Compound & System & Theory & Remark & Result \\
\hline
a-In–Ga–Zn–O with cation ratio In:Ga:Zn = 10:1:1 & O atom (bonded to 3 In and 1 Zn; 2.44 Å from the defect) at an O vacancy (charge +2; the missing O was bonded to 3 In and 1 Zn; nearest metals In at 2.0 Å, Zn at 2.2 Å, In at 2.2 Å, In at 2.9 Å and Zn at 3.1 Å) & HSE06 on r2SCAN geometries & such values missed their lab check; a learned potential made the glass; includes a lasting rearrangement of the glass & quadrupole coupling C_Q of ¹⁷O -2.67 MHz \\
Zn diffusion along the coincidence interface of Cu(111) with Ta-terminated WC-type TaN(0001) & matched at 4:3 surface cells, rotated by 30°, TaN strained by -0.6% and -0.6% & DFT-PBEsol & the same calculation in r2SCAN missed its lab check; an idealized interface; may depend on the cell's width & activation energy including any defect formation (along [-101]) 1.31 eV; activation energy including any defect formation (along [1-21]) 1.31 eV; activation energy in the easiest direction minus the bulk's -0.70 eV; activation energy in the easiest direction minus the bulk's, plus the segregation energy -0.73 eV \\
gas-phase reaction Ru(acac)2(CO) + SiH3OH → RuH(OSiH3)(acac)2(CO) & second reactant: a molecular model of a lone silanol, in its smallest model; surface modeled: silica; acac: acetylacetonate & transition-state theory with Eckart tunneling on PBE0-D3(BJ)//ωB97X-D3(BJ) & not checked against measurements & log10 of the rate constant in cm³ molecule⁻¹ s⁻¹ (100 °C, high-pressure limit) -32.5; log10 of the rate constant in cm³ molecule⁻¹ s⁻¹ (200 °C, high-pressure limit) -28.9; log10 of the rate constant in cm³ molecule⁻¹ s⁻¹ (300 °C, high-pressure limit) -26.5; log10 of the rate constant in cm³ molecule⁻¹ s⁻¹ (400 °C, high-pressure limit) -24.8 \\
2×1-reconstructed diamond(001) surface, otherwise fully H-terminated & reaction PH2* → PH* + H* (decomposition of an adsorbed fragment; the group's H moves to a surface C atom that is bonded to its site) at the two atoms of one dimer (C-PH2 and bare C), 1.01 nm² surface cell & rev-vdW-DF2//r2SCAN+rVV10 & r2SCAN+rVV10 missed its lab check on barriers & activation barrier 0.56 eV; reverse barrier 1.61 eV \\